At the r2SCAN+rVV10 level, a MoS₂-WS₂-MoS₂ sandwich structure with AbA-CaC-AcA stacking order from bottom to top (registry given bottom first, anions in caps, strained to a shared lattice constant a) (remark: not checked against measurements) shows a valence band maximum relative to the vacuum above (at Γ) of -5.476 eV, a share of the valence band maximum on layer 1 from the bottom of 21 %, a share of the valence band maximum on layer 2 from the bottom of 63 %, a share of the valence band maximum on layer 3 from the bottom of 15 %, a conduction band minimum relative to the vacuum above (at K) of -4.387 eV and a share of the conduction band minimum on layer 1 from the bottom of 0.00 %.